Calculated properties

We ran r²SCAN+U on PbNiSi2O6 (space group C2/c) and found that its volume is 11.7 Å³/atom.
When K2ReS4 (space group P21/m) is calculated with r²SCAN+rVV10, the volume is 26.9 Å³/atom.
When C15H12BrN3O (space group P21) is calculated with r²SCAN+rVV10, the volume is 10.1 Å³/atom.
When La2NiPd4As3 (space group P-4m2) is calculated with r2SCAN, the volume is 19.1 Å³/atom.